Calculated properties

With r2SCAN+rVV10//rev-vdW-DF2, we obtain for the reaction N<sub>2</sub>H<sub>4</sub>* + Cl* → NH<sub>2</sub>NH* + HCl* on the Rh(100) surface (remark: the same calculation in rev-vdW-DF2 missed its lab check; only an estimate, as no saddle converged; a reactant or product has no intact minimum) an activation barrier from the separately adsorbed reactants of 1.83 eV.